Simulation summary

Within harmonic transition-state theory on RPBE//rev-vdW-DF2, the SiH₃N(CH₃)₂* → SiH₂N(CH₃)₂* + H* elementary reaction on Si-terminated PtSi ((011) facet, axes b < a < c) with an Si precoverage of 15.8 per nm² (surface cell area 1.58 nm²) (remark: the surface itself rearranges; the search may have missed a lower arrangement of the layer; may be too fast, as any rise to the separated fragments isn't counted) is found to have a log10 of the forward rate coefficient in s⁻¹ at 200 °C of 4.3, a log10 of the forward rate coefficient in s⁻¹ at 300 °C of 5.7, a log10 of the forward rate coefficient in s⁻¹ at 400 °C of 6.7 and a log10 of the reaction probability per incident gas molecule at 300 °C of -13.8.

the splitting of surface-bound H₂O into surface-bound OH and H on the rhodium (211) surface already carrying 1.7 cyclopentadienyl ligands per square nanometer (surface cell area 1.78 nm²) was studied in harmonic transition-state theory on rev-vdW-DF2 (remark: this method missed its lab check on clean surfaces' barriers; the search may have missed a lower arrangement of the layer), where its log10 of the forward rate coefficient in s⁻¹ at 200 °C equals 6.6, its log10 of the forward rate coefficient in s⁻¹ at 300 °C equals 7.6, its log10 of the forward rate coefficient in s⁻¹ at 400 °C equals 8.3 and its log10(k_rev/s⁻¹) at 300 °C, per site at unit coverages equals 3.0.

Within harmonic transition-state theory on rev-vdW-DF2, the reaction Co(iPr-amd)2* → Co(iPr-amd)* + iPr-amd* on Si-terminated CoSi2(111) (iPr-amd: N,N'-diisopropylacetamidinate) (remark: this method missed its lab check on barriers) is found to have a log10 of the forward rate coefficient in s⁻¹ at 200 °C of 8.1, a log10 of the forward rate coefficient in s⁻¹ at 300 °C of 8.8, a log10 of the forward rate coefficient in s⁻¹ at 400 °C of 9.4 and a log10(k_rev/s⁻¹) at 300 °C, per site at unit coverages of -14.9.

Within harmonic transition-state theory on rev-vdW-DF2, MoO₂Br₂* → MoOBr₂* + O* on Mo(321) precovered with 5.4 Al/nm² (surface cell area 1.11 nm²) (remark: this method missed its lab check on clean surfaces' barriers; it may split as it lands; may be too fast, as any rise to the separated fragments isn't counted) is found to have a log10 of the forward rate coefficient in s⁻¹ at 200 °C of 9.1, a log10 of the forward rate coefficient in s⁻¹ at 300 °C of 9.8 and a log10 of the forward rate coefficient in s⁻¹ at 400 °C of 10.3.

Within harmonic transition-state theory on optB88-vdW//rev-vdW-DF2, IrF₆* → IrF₅* + F* on Ir(211) precovered with 3.7 Si/nm² (surface cell area 1.09 nm²) (remark: the same calculation in rev-vdW-DF2 missed its lab check on clean surfaces' barriers; it may split as it lands; may be too fast, as any rise to the separated fragments isn't counted; further bonds break past the saddle) is found to have a log10 of the forward rate coefficient in s⁻¹ at 200 °C of 12.6, a log10 of the forward rate coefficient in s⁻¹ at 300 °C of 12.6 and a log10 of the forward rate coefficient in s⁻¹ at 400 °C of 12.6.

the reaction Cu(P(CH3)3)(acac)* → Cu(P(CH3)3)* + acac* on Al-terminated θ-CuAl2(001) precovered with 15.9 Al per nm² (1.83 nm² cell, acac: acetylacetonate) was studied in harmonic transition-state theory on r²SCAN+rVV10//rev-vdW-DF2 (remark: the same calculation in rev-vdW-DF2 missed its lab check on clean surfaces' barriers; an adsorbed state may be short-lived; the saddle has no imaginary mode on a rigid slab; may be too fast, as any rise to the separated fragments isn't counted), where its log10 of the forward rate coefficient in s⁻¹ at 200 °C equals 11.7, its log10 of the forward rate coefficient in s⁻¹ at 300 °C equals 12.2 and its log10 of the forward rate coefficient in s⁻¹ at 400 °C equals 12.5.

Within harmonic transition-state theory on rev-vdW-DF2, the reaction Cu(P(CH3)3)(acac)* + H* → Cu(P(CH3)3)* + Hacac* on Al/Cu-terminated η2-CuAl(001) (axes b < c < a) (Hacac: acetylacetone (enol), acac: acetylacetonate) (remark: this method missed its lab check on barriers; the path's real top is probably higher; only an estimate, as no saddle converged) is found to have a log10 of the forward rate constant in s⁻¹ at 200 °C, per site at unit coverages of -2.7, a log10 of the forward rate constant in s⁻¹ at 300 °C, per site at unit coverages of 0.1, a log10 of the forward rate constant in s⁻¹ at 400 °C, per site at unit coverages of 2.0 and a log10(k_rev/s⁻¹) at 300 °C, per site at unit coverages of -0.7.

HCHO(a) → CH₂(a) + O(a) on Ru(0001) precovered with 1.3 1,5-COD/nm² (1.59 nm² cell, cod: 1,5-cyclooctadiene) was studied in harmonic transition-state theory on RPBE//rev-vdW-DF2, where its log10 of the forward rate coefficient in s⁻¹ at 200 °C equals 4.7, its log10 of the forward rate coefficient in s⁻¹ at 300 °C equals 6.2, its log10 of the forward rate coefficient in s⁻¹ at 400 °C equals 7.3 and its log10(k_rev/s⁻¹) at 300 °C, per site at unit coverages equals -2.4.

Within harmonic transition-state theory on optB88-vdW//rev-vdW-DF2, the reaction Al(C2H5)2(dmap)* → Al(C2H5)(dmap)* + C2H5* on Al-terminated NiAl(100) (dmap: 1-dimethylamino-2-propoxide) (remark: the same calculation in rev-vdW-DF2 missed its lab check on barriers; no saddle was found on the path) is found to have a log10 of the forward rate coefficient in s⁻¹ at 200 °C of 13.0, a log10 of the forward rate coefficient in s⁻¹ at 300 °C of 13.0, a log10 of the forward rate coefficient in s⁻¹ at 400 °C of 13.1, a log10(k_rev/s⁻¹) at 300 °C, per site at unit coverages of 5.8 and a log10 of the reaction probability per incident gas molecule at 300 °C of 0.0.

the reaction Ru(C6H6)(chd)* → Ru(cyclo[CCHCHCHCHCH])(chd)* + H* on Al/Ru-terminated RuAl(110) (chd: 1,3-cyclohexadiene) was studied in harmonic transition-state theory on rev-vdW-DF2 (remark: this method missed its lab check on barriers), where its log10 of the forward rate coefficient in s⁻¹ at 200 °C equals 11.3, its log10 of the forward rate coefficient in s⁻¹ at 300 °C equals 11.4, its log10 of the forward rate coefficient in s⁻¹ at 400 °C equals 11.6 and its log10 of the reaction probability per incident gas molecule at 300 °C equals 0.0.

Within harmonic transition-state theory on r²SCAN+rVV10//rev-vdW-DF2, the dissociation of adsorbed Si₃H₈ into adsorbed SiH₃SiH₂SiH₂ and H on the I-covered, Si-terminated Mo₃Si(110) surface (5.9 I nm⁻²) (surface cell area 1.35 nm²) (remark: the same calculation in rev-vdW-DF2 missed its lab check on clean surfaces' barriers; it may split as it lands; the barrier may be far too high, as the top wasn't joined to the reactant; getting through the layer probably has a higher barrier; no saddle, as the path falls straight to the products) is found to have a log10 of the forward rate coefficient in s⁻¹ at 200 °C of 2.2, a log10 of the forward rate coefficient in s⁻¹ at 300 °C of 3.8 and a log10 of the forward rate coefficient in s⁻¹ at 400 °C of 4.8.

Within harmonic transition-state theory on r²SCAN+rVV10//rev-vdW-DF2, the reaction Co(iPr-amd)2* → Co(iPr-amd)* + iPr-amd* on Co/Si-terminated CoSi(100) precovered with 20.5 Co per nm² (1.56 nm² cell, iPr-amd: N,N'-diisopropylacetamidinate) (remark: the same calculation in rev-vdW-DF2 missed its lab check on clean surfaces' barriers; the energy of spin polarization is rev-vdW-DF2's; only an estimate, as no saddle converged; the slab's lower magnetic state isn't used; may be too fast, as any rise to the separated fragments isn't counted; may be off by tenths of an eV, from the treatment of spin; may be bound too weakly, as this method favours another spin) is found to have a log10 of the forward rate coefficient in s⁻¹ at 200 °C of 4.0, a log10 of the forward rate coefficient in s⁻¹ at 300 °C of 5.5 and a log10 of the forward rate coefficient in s⁻¹ at 400 °C of 6.5.

Within harmonic transition-state theory on rev-vdW-DF2, Si₂Cl₆* → SiCl₂SiCl₃* + Cl* on TaSi₂(101̄2), Si-terminated, 6.5 CH₃O nm⁻² precoverage (surface cell area 1.53 nm²) (remark: this method missed its lab check on clean surfaces' barriers; the surface itself rearranges; the barrier may be too low, as DFT didn't follow the whole path; may be too fast, as any rise to the separated fragments isn't counted) is found to have a log10 of the forward rate coefficient in s⁻¹ at 200 °C of 0.1, a log10 of the forward rate coefficient in s⁻¹ at 300 °C of 2.4, a log10 of the forward rate coefficient in s⁻¹ at 400 °C of 4.0 and a base-10 logarithm of the reaction probability per incident gas molecule at 300 °C, if not blocked by the layer of -11.6.

Within harmonic transition-state theory on rev-vdW-DF2, the reaction HiPr-amd* → iPr-amd* + H* on Ni/Si-terminated NiSi(010) (axes b < a < c) (HiPr-amd: N,N'-diisopropylacetamidine, iPr-amd: N,N'-diisopropylacetamidinate) (remark: this method missed its lab check on barriers) is found to have a log10 of the forward rate coefficient in s⁻¹ at 200 °C of 3.9, a log10 of the forward rate coefficient in s⁻¹ at 300 °C of 5.5, a log10 of the forward rate coefficient in s⁻¹ at 400 °C of 6.6, a log10(k_rev/s⁻¹) at 300 °C, per site at unit coverages of 0.7 and a log10 of the reaction probability per incident gas molecule at 300 °C of 0.0.

the step MoCl₅* + SiCl₃* → MoCl₄* + SiCl₄* on the Si-terminated (101̄1) facet of hexagonal MoSi₂ was studied in harmonic transition-state theory on RPBE//rev-vdW-DF2 (remark: the surface itself rearranges; further bonds break past the saddle), where its log10 of the forward rate constant in s⁻¹ at 200 °C, per site at unit coverages equals 1.6, its log10 of the forward rate constant in s⁻¹ at 300 °C, per site at unit coverages equals 3.6, its log10 of the forward rate constant in s⁻¹ at 400 °C, per site at unit coverages equals 5.0 and its log10(k_rev/s⁻¹) at 300 °C, per site at unit coverages equals -1.1.

Within harmonic transition-state theory on rev-vdW-DF2, cyclo[CH(SiH₃)CHCHCHCH]* → cyclo[CH(SiH₂)CHCHCHCH]* + H* on the Si-terminated HfSi(210) surface (b < c < a setting) (remark: this method missed its lab check on barriers; the saddle has no imaginary mode on a rigid slab) is found to have a log10 of the forward rate coefficient in s⁻¹ at 200 °C of 10.5, a log10 of the forward rate coefficient in s⁻¹ at 300 °C of 10.8, a log10 of the forward rate coefficient in s⁻¹ at 400 °C of 11.0, a log10(k_rev/s⁻¹) at 300 °C, per site at unit coverages of 11.7 and a log10 of the reaction probability per incident gas molecule at 300 °C of 0.0.

Within harmonic transition-state theory on optB88-vdW//rev-vdW-DF2, the reaction HfCp(NH)Cl* → HfCp(NH)* + Cl* on Hf/N-terminated HfN(100) (remark: the same calculation in rev-vdW-DF2 missed its lab check on barriers) is found to have a log10 of the forward rate coefficient in s⁻¹ at 200 °C of 5.4, a log10 of the forward rate coefficient in s⁻¹ at 300 °C of 6.7, a log10 of the forward rate coefficient in s⁻¹ at 400 °C of 7.6 and a log10(k_rev/s⁻¹) at 300 °C, per site at unit coverages of 7.8.

Within harmonic transition-state theory on r²SCAN+rVV10//rev-vdW-DF2, the reaction Zr(CH3O)(MeCp)(CH3)* → Zr(CH3O)(MeCp)* + CH3* on Al-terminated D023-ZrAl3(110) (remark: the same calculation in rev-vdW-DF2 missed its lab check on barriers) is found to have a log10 of the forward rate coefficient in s⁻¹ at 200 °C of 9.5, a log10 of the forward rate coefficient in s⁻¹ at 300 °C of 10.2, a log10 of the forward rate coefficient in s⁻¹ at 400 °C of 10.7 and a log10(k_rev/s⁻¹) at 300 °C, per site at unit coverages of 7.2.

the reaction Ni(CH2CHCH2)(Cp)* → Ni(Cp)* + CH2CHCH2* on Si-terminated NiSi2(111) precovered with 5.2 CH3 per nm² (surface cell area 1.15 nm²) was studied in harmonic transition-state theory on optB88-vdW//rev-vdW-DF2 (remark: the same calculation in rev-vdW-DF2 missed its lab check on clean surfaces' barriers; DFT didn't follow the whole path; may be too fast, as any rise to the separated fragments isn't counted), where its log10 of the forward rate coefficient in s⁻¹ at 200 °C equals 9.1, its log10 of the forward rate coefficient in s⁻¹ at 300 °C equals 10.0, its log10 of the forward rate coefficient in s⁻¹ at 400 °C equals 10.6 and its base-10 logarithm of the reaction probability per incident gas molecule at 300 °C, if not blocked by the layer equals -1.8.

the reaction SiCl4* → SiCl3* + Cl* on Si-terminated MnP-type RhSi(011) (axes b < a < c) precovered with 3.8 CH2CHCH2 per nm² (surface cell area 1.58 nm²) was studied in harmonic transition-state theory on RPBE//rev-vdW-DF2 (remark: the layer rearranges into a lower form than its reference; counts from the reactant's rearranged layer; the top may be too high, as its layer is in a higher form than the reactant's; the barrier may be too low, as DFT didn't follow the whole path; may be too fast, as any rise to the separated fragments isn't counted; the reactant is unbound in this method, so this means little), where its log10 of the forward rate coefficient in s⁻¹ at 200 °C equals -16.5, its log10 of the forward rate coefficient in s⁻¹ at 300 °C equals -11.2 and its log10 of the forward rate coefficient in s⁻¹ at 400 °C equals -7.5.

Within harmonic transition-state theory on optB88-vdW//rev-vdW-DF2, WOF₄* → WF₄* + O* on I-precovered, Si-terminated tetragonal WSi₂(112) (5.6 I/nm²) (surface cell area 1.24 nm²) (remark: the same calculation in rev-vdW-DF2 missed its lab check on clean surfaces' barriers; the surface itself rearranges; the layer has a lower arrangement that the search missed; the layer rearranges into a higher form than its reference, and a lower one may exist; may include a further rebuilding of the surface; DFT didn't follow the whole path; may be too fast, as any rise to the separated fragments isn't counted) is found to have a log10 of the forward rate coefficient in s⁻¹ at 200 °C of -14.6, a log10 of the forward rate coefficient in s⁻¹ at 300 °C of -10.0 and a log10 of the forward rate coefficient in s⁻¹ at 400 °C of -6.7.

Within harmonic transition-state theory on optB88-vdW//rev-vdW-DF2, the reaction TaF5* → TaF4* + F* on Al-terminated Al3Ta(110) precovered with 17.2 Al per nm² (1.4 nm² cell) (remark: the same calculation in rev-vdW-DF2 missed its lab check on clean surfaces' barriers; may be too fast, as any rise to the separated fragments isn't counted) is found to have a log10 of the forward rate coefficient in s⁻¹ at 200 °C of 9.9, a log10 of the forward rate coefficient in s⁻¹ at 300 °C of 10.3, a log10 of the forward rate coefficient in s⁻¹ at 400 °C of 10.6 and a log10 of the reaction probability per incident gas molecule at 300 °C of 0.0.

Within harmonic transition-state theory on rev-vdW-DF2, *SiH₃N(CH₃)₂ decomposition to *N(CH₃)₂ + *SiH₃ over the Si-terminated (101̄2) facet of NbSi₂ already covered by 16.3 F adatoms per nm² (surface cell area 1.53 nm²) (remark: this method missed its lab check on clean surfaces' barriers; the surface itself rearranges; it may split as it lands; the layer has a lower arrangement that the search missed; a structure isn't fully relaxed; the layer rearranges into a higher form than its reference, and a lower one may exist; may include a further rebuilding of the surface; the barrier may be too low, as DFT didn't follow the whole path; may be too fast, as any rise to the separated fragments isn't counted) is found to have a log10 of the forward rate coefficient in s⁻¹ at 200 °C of -12.0, a log10 of the forward rate coefficient in s⁻¹ at 300 °C of -7.8 and a log10 of the forward rate coefficient in s⁻¹ at 400 °C of -4.8.

the reaction Ti(CH3NCH2)(N(CH3)2)Cl2* → Ti(N(CH3)2)Cl2* + CH3NCH2* on Si/Ti-terminated Ti5Si3(0001) was studied in harmonic transition-state theory on optB88-vdW//rev-vdW-DF2 (remark: the same calculation in rev-vdW-DF2 missed its lab check on barriers; the program warned about an electronic state), where its log10 of the forward rate coefficient in s⁻¹ at 200 °C equals 11.7, its log10 of the forward rate coefficient in s⁻¹ at 300 °C equals 11.9, its log10 of the forward rate coefficient in s⁻¹ at 400 °C equals 12.0 and its log10(k_rev/s⁻¹) at 300 °C, per site at unit coverages equals 2.6.